First-principles data

RhAl in Pm-3m, dissolved Ir, rich limits set by the pure elements or spontaneous vacancies, ignoring other compounds by r2SCAN (remark: this method missed its lab check; this route is in doubt) => activation energy for Al-vacancy-mediated diffusion at equilibrium under Rh-rich conditions, referenced to the most stable site 3.33 eV, equilibrium activation energy Q for diffusion via Al vacancies in the Al-rich limit, measured from its lowest-energy site 8.68 eV
niobium trialuminide (NbAl₃) in I4/mmm, Au dissolved, chemical potentials bounded by the elemental phases or spontaneous vacancy formation, competing compounds not considered by optB86b-vdW on r²SCAN geometries (remark: the same calculation in r2SCAN missed its lab check) => activation energy for Al-vacancy-mediated diffusion at equilibrium under Nb-rich conditions, referenced to the most stable site 3.30 eV, equilibrium activation energy Q for diffusion via Al vacancies in the Al-rich limit, measured from its lowest-energy site 3.91 eV